First-principles data

Al2PAs (space group Pm) / PBE0 / calculated min. direct gap 2.722 eV
ScIn2AlN4 (scandium indium aluminum nitride) (space group P4mm) / GGA-PBE / electron effective mass 0.13 m₀
ScHO2 (space group Cmc21) / r²SCAN+rVV10 (remark: doubtful) / harmonic average of the effective mass of holes over crystal directions 1.083 m₀
Bi3SbTe6 (space group R3m), -0.5% biaxial strain in the (001) plane / GFN1-xTB (tight binding) / ΔE vs. the undeformed cell 0.287 meV/atom / ⟨σ_∥⟩ (tension positive) -0.297 GPa
Ge3Sb4 (space group P63/m) / PET-OMat-S (machine-learned potential) / arithmetic mean of the Voigt and Reuss shear moduli 8.59 GPa / isotropic Young's modulus in the Voigt–Reuss–Hill (VRH) scheme 23.17 GPa / C11 31.51 GPa / C12 19.54 GPa / C13 21.83 GPa / C33 44.41 GPa
Al4PAs3 (space group Amm2) / SevenNet-0 (machine-learned potential) / lowest zone-centre optic mode frequency (negative when imaginary) 87.65 cm-1
InAlAsSb (space group Pmm2) / PET-OMat-S (machine-learned potential) / ΔH_f -0.21 eV atom⁻¹
MnFePtNi5 intermetallic (space group Pmmm) / GGA-PBE / length of lattice vector a 3.610 Å / lattice parameter b 5.134 Å / lattice parameter c 5.158 Å / theoretical density 10.41 g/cc / average nearest-neighbor distance 2.513 Å
In5P4Sb (space group I-4) / RPBE / harmonic average of the effective mass of holes over crystal directions 0.122 m₀
GeZrO3 (space group Pm-3m) / DFT-LDA / cell volume per atom 13.4 Å³ per atom
Hf2Pt3Se10 (space group P-3m1) / LDA (VWN) / electronic density of states near the Fermi level (within about 0.4 eV) 0.194 states/eV per atom
wurtzite InN (space group P63mc), +1% biaxial strain in the (11-20) plane / GFN1-xTB (tight binding) / ΔE vs. the undeformed cell 1.356 meV/atom / ⟨σ_∥⟩ (tension positive) 1.236 GPa
Li2F (lithium fluoride) (space group P-3m1), on the lattice of Ag2F / r²SCAN / electronic density of states near the Fermi level (within about 0.2 eV) 0.131 states/eV per atom
Pb3Ge2Se5 (space group R-3m) / PET-OMat-S (machine-learned potential) / B_0 48 GPa
AuIn2 intermetallic (space group Fm-3m) / DFT-LDA / average nearest-neighbor distance 2.803 Å / length of lattice vector a 6.473 Å / mean distance between the indium site and the 4 closest atoms 2.803 Å; vs lab value: a = 6.51 Å (CaF2 type)
Cr2OSBr2 (space group Pmm2) / GGA-PBE / magnetic moment 1.00 μ_B/atom
LiFeZr2O6 (space group Pmm2), at 8 GPa / DFT-LDA / magnetic moment 0.49 μ_B/atom
BaSrSbCl (space group P4/mmm) / HSE / calculated bandgap 0.24 eV
SbVCl4I4 (space group Pmmm), +1.5% shear strain between [100] and [001] / PBE+D3(BJ) / average nearest-neighbor distance 2.557 Å / minimum distance from I to its nearest neighbors 2.744 Å / first-shell I bond distance (max.) 2.973 Å
ScAgTe2 (scandium silver telluride) (space group R3m) / GGA-PBEsol / theoretical density 6.055 g/cc / average nearest-neighbor distance 2.754 Å / length of lattice vector a 4.206 Å / lattice parameter c 21.92 Å / average distance from the Te site to its first coordination shell 2.859 Å
KCo2Zn9 intermetallic (space group P6/mmm) / DFT-LDA / lowest zone-centre optic mode frequency (negative when imaginary) -45.39 cm-1
Al2SeS (space group Pmn21) / HSE06@PBE / calculated min. direct gap 2.478 eV
BaSrTi2O6 (barium strontium titanium oxide) (space group Amm2) / HSE / calculated bandgap 3.41 eV; vs lab value: Ba0.5Sr0.5TiO3 (alloy, Pm-3m): optical gap 3.96 eV (film)
MoCo2 intermetallic (space group Fd-3m) / PET-OMat-S (machine-learned potential) / lowest zone-centre optic mode frequency (negative when imaginary) -45.75 cm-1
ScRuGe (scandium ruthenium germanide) (space group P-62m), -1.2% biaxial strain in the (0001) plane / DFT-LDA / electronic density of states near the Fermi level (within about 0.2 eV) 0.335 states/eV per atom / ⟨σ_∥⟩ (tension positive) -3.000 GPa
Ga2NAs (space group P3m1) / GGA-PBEsol / electronic density of states near the Fermi level (within about 0.2 eV) 0.139 states/eV per atom
MgCdCo2O4 (magnesium cadmium cobalt oxide) (space group Pm) / GGA-PBE / magnetic moment 0.76 μ_B/atom
AgIn intermetallic (space group Pm-3m) / GGA-PBEsol / cell volume per atom 20.1 Å³ per atom
In3GaO6 (space group R3) / r²SCAN / calculated min. direct gap 1.836 eV
Ba2LaSbO6 (space group C2/m) / GGA-PBEsol / electron effective mass 0.52 m₀
InGaBiCl (indium gallium bismuth chloride) (space group P63mc) / vdW-DF-cx / cell volume per atom 32.4 Å³ per atom
MnFe2 intermetallic (space group P-3m1), +0.75% biaxial strain in the (10-10) plane / SevenNet-0 (machine-learned potential) / cell volume per atom 11.3 Å³ per atom